Simulation summary

InGa2BAs4 [Cm], (010) surface, 3.9 Å film
functional: HSE06
calculated band-gap energy: 2.08 eV

CoPdPt3Ni4 [Fmm2]
functional: PBEsol
calculated band-gap energy: 0.00 eV

CaPt2GaSn [P4/nmm], (100) surface, 8.5 Å film
functional: HSE06
calculated band-gap energy: 0.00 eV

AuAg$_4$ [I4/mmm, #139], (101) face, 8.5 Å film
functional: HSE06
calculated band-gap energy: 0.00 eV

CdI2-type VBr2 [P-3m1], sheet, 4 layers
functional: MS0
remark: not the ground state
calculated band-gap energy: 2.63 eV

NiRu$_2$Cu$_2$Al$_5$ [Cm, #8]
functional: HSE06
calculated band-gap energy: 0.00 eV

InGaP$_2$ [Pmc2$_1$, #26], (010) face, 13.9 Å film
functional: HSE06
calculated band-gap energy: 1.81 eV
experiment: bulk Ga0.5In0.5P (alloy, F-43m): band gap = 1.9 eV (298 K, direct, random alloy (disordered Ga/In))

Zr$_6$SnBi$_2$ [P$\bar{6}$2m, #189], (10$\bar{1}$0) face, 20.0 Å film
functional: HSE06
calculated band-gap energy: 0.00 eV

Ni$_2$InGa$_2$, (10$\bar{1}$0) surface slab, about 11 Å thick (on the ordered crystal's own axes), with Zn for the outermost Ga
functional: r2SCAN
calculated band-gap energy: 0.00 eV

YInSe$_3$ [P2$_1$/m, #11]
functional: PBEsol
calculated band-gap energy: 1.27 eV

GaAl$_2$B$_2$As$_5$ [R3m, #160], (11$\bar{2}$0) face, 7.5 Å film
functional: r2SCAN+D4
calculated band-gap energy: 1.11 eV

Zr$_4$CoAg [P4/mmm, #123], (110) face, 6.8 Å film
functional: HSE06
calculated band-gap energy: 0.00 eV